Calculated properties

crystal	symmetry	system	functional	remark	result
trigonal NaCu₂LaP₂	#164	-	PET-OMAD-S (machine-learned potential)	-	G_VRH 38.65 GPa; Young's modulus E in the Hill approximation 92.58 GPa; elastic constant C11 168.2 GPa; elastic constant C12 31.91 GPa; elastic constant C13 28.86 GPa; elastic constant C33 42.20 GPa
trigonal Fr₂HfF₆	#164	-	r2SCAN meta-GGA	-	average electron effective mass 0.44 m0
monoclinic WCo₄Rh₄	#8	-	SevenNet-0 (machine-learned potential)	-	V/N 13 Å3/atom
monoclinic V₃NiO₈	#8	-	DFT (PBEsol)	-	formation energy from the elements -2.1 eV per atom
rhombohedral Pb₄SnS₂Se₃	#166	-	HSE06 hybrid DFT	-	calculated E_g 0.6 eV
LaGaB2O6	R-3	on the lattice of YGaB2O6	r2SCAN meta-GGA	-	average distance from each atom to its closest neighbor 1.520 Å; average La-site bond length (6 nearest neighbors) 2.390 Å
orthorhombic C₁₆H₈Te₃	#19	-	r2SCAN+D3(BJ)	doubtful	average electron effective mass 4.21 m0
orthorhombic Fe₃CoNi₈	#65	+1.5% biaxial strain parallel to (001), zero out-of-plane strain	r2SCAN+rVV10	-	magnetic moment per atom 1.4 μ_B/atom
tetragonal Ca₂Zn₅Al₂	#123	-	PBEsol+SOC	doubtful	density of states within about 0.2 eV of the Fermi energy 0.435 states/eV per atom
monoclinic NbMo₂Pt₂Ga₆	#8	-	DFT (PBEsol)	-	density of states within about 0.4 eV of the Fermi energy 0.497 states/eV per atom
Sc2Se2Te	Immm	-	DFT (PBEsol)	-	shear sound speed (polycrystalline) 2.492 km/s; Debye temperature derived from elastic moduli 278.0 K
tetragonal Ba₃CaSe₄	#123	-	PET-OMat-S (machine-learned potential)	without LO-TO splitting	highest-frequency Γ mode without LO–TO splitting 182 1/cm
orthorhombic Al₂PAs	#31	+1.2% [010] uniaxial strain	HSE06 hybrid DFT	-	average electron effective mass 0.31 m0
tetragonal Ba₂TiSnO₆	#123	lattice fixed to that of Ba₂ZrSnO₆	DFT (PBEsol)	-	minimum optical phonon frequency ω_min at the Γ point (imaginary modes negative) -333.0 1/cm; mean clamped-ion dielectric constant 5.758; long-wavelength index of refraction (isotropic average) 2.400
hexagonal Zr₃Rh₂Ga₄	#174	P = 8 GPa	DFT (PBEsol)	-	V/N 16 Å3/atom
monoclinic Al₂TeS₄	#12	-	r2SCAN+D4	-	formation energy from the elements -0.9 eV per atom